{"compound": "MgMnPt4Au2N2", "space_group": "I4/mmm", "method": "OFR2", "remark": "not the ground state", "volume per atom [Å³ per atom]": 14.0}
{"compound": "MnSi4", "space_group": "Im-3m", "method": "DFT-PBEsol", "volume per atom [Å³ per atom]": 14.5}